First-principles data

Sr2Ca(BO3)2 [C2/m] by r²SCAN => electrons per atom (filled shells, B 2p) 1.0, band centre from the valence band top (filled shells, B 2p) -4.12 eV, electrons per atom (filled shells, O 2p) 5.1, band centre from the valence band top (filled shells, O 2p) -2.40 eV
FeTaSe4 [Pmn21] by r2SCAN+rVV10 => electrons per atom (filled shells, Fe 3d) 6.7, band centre from the Fermi level (filled shells, Fe 3d) -2.41 eV, electrons per atom (filled shells, Ta 5d) 3.8, electrons per atom (filled shells, Se 4p) 4.3, band centre from the Fermi level (filled shells, Se 4p) -3.46 eV
monoclinic CaBiF$_5$ [P2$_1$/c] by r²SCAN => electrons per atom (filled shells, Bi 6s) 1.8, band centre from the valence band top (filled shells, Bi 6s) -6.87 eV, electrons per atom (filled shells, Bi 6p) 1.0, band centre from the valence band top (filled shells, Bi 6p) -3.56 eV, electrons per atom (filled shells, F 2p) 5.7, band centre from the valence band top (filled shells, F 2p) -2.23 eV
monoclinic Ag$_6$Se$_2$F [C2/m] by r²SCAN => electrons per atom (filled shells, Ag 4d) 9.9, band centre from the Fermi level (filled shells, Ag 4d) -4.36 eV, electrons per atom (filled shells, Se 4p) 4.8, band centre from the Fermi level (filled shells, Se 4p) -3.54 eV, electrons per atom (filled shells, F 2p) 5.7, band centre from the Fermi level (filled shells, F 2p) -4.77 eV
orthorhombic LaNbO$_4$ [Cmc2$_1$] by r²SCAN => electrons per atom (filled shells, O 2p) 4.8, band centre from the valence band top (filled shells, O 2p) -1.92 eV
monoclinic Pt$_3$As$_2$ [C2/c] by r²SCAN => electrons per atom (filled shells, Pt 5d) 8.8, band centre from the Fermi level (filled shells, Pt 5d) -3.65 eV, electrons per atom (filled shells, As 4s) 1.7, band centre from the Fermi level (filled shells, As 4s) -11.59 eV, electrons per atom (filled shells, As 4p) 3.3, band centre from the Fermi level (filled shells, As 4p) -4.64 eV
monoclinic Mg$_3$Ag$_8$ [C2/m] by r²SCAN => electrons per atom (filled shells, Ag 4d) 9.9, band centre from the Fermi level (filled shells, Ag 4d) -5.10 eV
triclinic Ac$_3$NCl$_6$ [P$\bar{1}$] by r2SCAN+rVV10 => electrons per atom (filled shells, Ac 6d) 1.3, band centre from the valence band top (filled shells, Ac 6d) -2.47 eV, electrons per atom (filled shells, Ac 5f) 0.4, band centre from the valence band top (filled shells, Ac 5f) -1.99 eV, electrons per atom (filled shells, N 2p) 3.8, band centre from the valence band top (filled shells, N 2p) -0.23 eV
Hf4ZnGa11 [P4mm] by r²SCAN => electrons per atom (filled shells, Ga 4p) 2.1, band centre from the Fermi level (filled shells, Ga 4p) -4.07 eV
monoclinic Th$_2$TaVN$_6$ [P2$_1$/c] by r²SCAN => electrons per atom (filled shells, V 3d) 3.0, band centre from the valence band top (filled shells, V 3d) -3.76 eV, electrons per atom (filled shells, N 2p) 4.0, band centre from the valence band top (filled shells, N 2p) -2.99 eV
orthorhombic TlOBr [Pmmn] by r2SCAN+rVV10 => electrons per atom (filled shells, Tl 6s) 0.9, band centre from the valence band top (filled shells, Tl 6s) -5.11 eV, electrons per atom (filled shells, Tl 6p) 0.8, band centre from the valence band top (filled shells, Tl 6p) -2.38 eV, electrons per atom (filled shells, Br 4p) 5.2, band centre from the valence band top (filled shells, Br 4p) -1.23 eV
orthorhombic Ba$_8$PtAu$_3$ [C222] by r²SCAN => electrons per atom (filled shells, Ba 5p) 6.0, band centre from the Fermi level (filled shells, Ba 5p) -14.57 eV, electrons per atom (filled shells, Pt 5d) 9.5, band centre from the Fermi level (filled shells, Pt 5d) -3.17 eV, electrons per atom (filled shells, Au 5d) 9.8, band centre from the Fermi level (filled shells, Au 5d) -4.92 eV
hexagonal Mg$_3$IrCu$_2$In$_3$ [P$\bar{6}$2m] by r²SCAN => electrons per atom (filled shells, Ir 5d) 8.5, band centre from the Fermi level (filled shells, Ir 5d) -2.36 eV, electrons per atom (filled shells, Cu 3d) 9.8, band centre from the Fermi level (filled shells, Cu 3d) -3.21 eV, electrons per atom (filled shells, In 5s) 1.4, band centre from the Fermi level (filled shells, In 5s) -5.79 eV
tetragonal Nb$_5$B$_2$P [I4/mcm] by r²SCAN => electrons per atom (filled shells, Nb 4d) 4.2, band centre from the Fermi level (filled shells, Nb 4d) -2.68 eV, electrons per atom (filled shells, B 2p) 2.5, band centre from the Fermi level (filled shells, B 2p) -3.48 eV, electrons per atom (filled shells, P 3p) 3.5, band centre from the Fermi level (filled shells, P 3p) -4.97 eV
CoIr4Ga3 [I4/mmm] by r²SCAN => electrons per atom (filled shells, Co 3d) 7.6, band centre from the Fermi level (filled shells, Co 3d) -2.16 eV, electrons per atom (filled shells, Ir 5d) 8.1, band centre from the Fermi level (filled shells, Ir 5d) -3.28 eV, electrons per atom (filled shells, Ga 4s) 1.0, band centre from the Fermi level (filled shells, Ga 4s) -8.39 eV
rhombohedral Tl$_2$SrCr$_2$O$_8$ [R$\bar{3}$m] by r²SCAN => electrons per atom (filled shells, Tl 6s) 1.8, band centre from the valence band top (filled shells, Tl 6s) -2.21 eV, electrons per atom (filled shells, Tl 6p) 0.5, band centre from the valence band top (filled shells, Tl 6p) -3.26 eV, electrons per atom (filled shells, Cr 3d) 3.9, band centre from the valence band top (filled shells, Cr 3d) -3.88 eV
tetragonal Rh$_2$GaSi [P4/mmm] by r²SCAN => electrons per atom (filled shells, Si 3p) 2.6, band centre from the Fermi level (filled shells, Si 3p) -5.71 eV
tetragonal Pd$_3$AgZn$_{12}$ [P4/mmm] by r²SCAN => electrons per atom (filled shells, Pd 4d) 9.6, band centre from the Fermi level (filled shells, Pd 4d) -3.60 eV, electrons per atom (filled shells, Ag 4d) 9.8, band centre from the Fermi level (filled shells, Ag 4d) -5.73 eV, electrons per atom (filled shells, Zn 3d) 10, band centre from the Fermi level (filled shells, Zn 3d) -7.85 eV
triclinic C$_{13}$H$_{14}$BrNO$_3$S [P$\bar{1}$] by r2SCAN+rVV10 => electrons per atom (filled shells, C 2p) 2.9, band centre from the valence band top (filled shells, C 2p) -4.25 eV, electrons per atom (filled shells, H 1s) 0.6, band centre from the valence band top (filled shells, H 1s) -5.53 eV, electrons per atom (filled shells, O 2p) 4.9, band centre from the valence band top (filled shells, O 2p) -2.71 eV
rhombohedral ScZrPd$_2$Sn$_2$ [R3m] by r²SCAN => electrons per atom (filled shells, Sn 5s) 1.4, band centre from the Fermi level (filled shells, Sn 5s) -7.23 eV, electrons per atom (filled shells, Sn 5p) 3.1, band centre from the Fermi level (filled shells, Sn 5p) -2.09 eV
Ti4AuSnC2 [P-6m2] by r²SCAN => electrons per atom (filled shells, Sn 5p) 2.9, electrons per atom (filled shells, C 2p) 3.4, band centre from the Fermi level (filled shells, C 2p) -3.52 eV
tetragonal Ni$_4$Ir$_2$GaSi [P$\bar{4}$m2] by r²SCAN => electrons per atom (filled shells, Ni 3d) 8.8, band centre from the Fermi level (filled shells, Ni 3d) -2.23 eV, electrons per atom (filled shells, Ir 5d) 8.1, band centre from the Fermi level (filled shells, Ir 5d) -3.55 eV, electrons per atom (filled shells, Ga 4s) 1.2, band centre from the Fermi level (filled shells, Ga 4s) -7.91 eV
rhombohedral BaZn$_3$Sb$_3$ [R$\bar{3}$] by r2SCAN+rVV10 => electrons per atom (filled shells, Ba 5p) 6.0, band centre from the Fermi level (filled shells, Ba 5p) -13.61 eV, electrons per atom (filled shells, Zn 3d) 10, band centre from the Fermi level (filled shells, Zn 3d) -7.09 eV, electrons per atom (filled shells, Sb 5s) 1.8, band centre from the Fermi level (filled shells, Sb 5s) -8.92 eV
LaYZn2Ga2 [P-3m1, No. 164] by r²SCAN => electrons per atom (filled shells, La 5d) 2.3, band centre from the Fermi level (filled shells, La 5d) -1.79 eV, electrons per atom (filled shells, La 4f) 0.1, band centre from the Fermi level (filled shells, La 4f) -1.43 eV, electrons per atom (filled shells, Y 4d) 2.3, band centre from the Fermi level (filled shells, Y 4d) -2.32 eV
orthorhombic Fr$_2$PtBi$_2$ [Cmcm] by r2SCAN+rVV10 => electrons per atom (filled shells, Pt 5d) 9.2, band centre from the valence band top (filled shells, Pt 5d) -1.96 eV, electrons per atom (filled shells, Bi 6s) 1.8, band centre from the valence band top (filled shells, Bi 6s) -10.35 eV, electrons per atom (filled shells, Bi 6p) 3.7, band centre from the valence band top (filled shells, Bi 6p) -1.75 eV
rhombohedral RbRhSeS [R3m] by r²SCAN => electrons per atom (filled shells, S 3p) 4.7, band centre from the valence band top (filled shells, S 3p) -3.08 eV
ScPd2Sb [Fm-3m] by r²SCAN => electrons per atom (filled shells, Sc 3d) 1.8, band centre from the Fermi level (filled shells, Sc 3d) -2.86 eV, electrons per atom (filled shells, Pd 4d) 9.4, band centre from the Fermi level (filled shells, Pd 4d) -3.60 eV, electrons per atom (filled shells, Sb 5s) 1.5, band centre from the Fermi level (filled shells, Sb 5s) -10.53 eV
Ca2Au5Ga2 [P4/mmm] by r²SCAN => electrons per atom (filled shells, Au 5d) 9.7, band centre from the Fermi level (filled shells, Au 5d) -4.85 eV, electrons per atom (filled shells, Ga 4s) 1.3, band centre from the Fermi level (filled shells, Ga 4s) -7.24 eV, electrons per atom (filled shells, Ga 4p) 2.8, band centre from the Fermi level (filled shells, Ga 4p) -3.49 eV
hexagonal La$_2$Ru$_2$I [P6$_3$/mmc] by r2SCAN+rVV10 => electrons per atom (filled shells, I 5p) 5.3, band centre from the Fermi level (filled shells, I 5p) -4.96 eV
tetragonal Y$_2$VZnN [P4/mmm] by r²SCAN => electrons per atom (filled shells, Y 4d) 2.2, band centre from the Fermi level (filled shells, Y 4d) -2.10 eV, electrons per atom (filled shells, V 3d) 3.7, band centre from the Fermi level (filled shells, V 3d) -1.97 eV, electrons per atom (filled shells, Zn 3d) 9.9, band centre from the Fermi level (filled shells, Zn 3d) -7.11 eV
ScNiAuZn [F-43m] by r²SCAN => electrons per atom (filled shells, Zn 3d) 10, band centre from the Fermi level (filled shells, Zn 3d) -7.42 eV
monoclinic Tl$_2$Cu$_2$NpS$_4$ [C2/m] by r²SCAN => electrons per atom (filled shells, Np 5f) 4.0, band centre from the valence band top (filled shells, Np 5f) -1.16 eV, electrons per atom (filled shells, S 3p) 4.6, band centre from the valence band top (filled shells, S 3p) -3.32 eV